Calculated properties

| Crystal | System | Theory | Remark | Structural relaxation energy of the q = 0 state from the atomic positions of the q = -1 state [eV] | Dimensionless Huang–Rhys coupling constant S for the defect relaxing in charge state 0 from its charge -1 geometry | Effective phonon frequency ħΩ for charge state 0 in the 0/-1 configuration coordinate diagram [meV] | Structural relaxation energy of the q = -1 state from the atomic positions of the q = 0 state [eV] | Dimensionless Huang–Rhys coupling constant S for the defect relaxing in charge state -1 from its charge 0 geometry | Effective phonon frequency ħΩ for charge state -1 in the 0/-1 configuration coordinate diagram [meV] |
|---|---|---|---|---|---|---|---|---|---|
| Si | Na at an interstitial site complexed with a substitutional C dopant, spin magnetic moments of 1 and 0 μB in charge states 0 and -1, respectively | r²SCAN | one charge is never the lowest (negative U); the pair isn't bound at some charges; such values missed their lab check | 0.17 | 13 | 13 | 0.17 | 12 | 14 |